## ScPd5Te (P4/mmm)
optB88-vdW results
average DOS within approximately ±0.4 eV of the Fermi level: 0.385 states/eV per atom

## TiAg2F8 (P-3m1)
DFT-PBEsol results
average DOS within approximately ±0.4 eV of the Fermi level: 0.189 states/eV per atom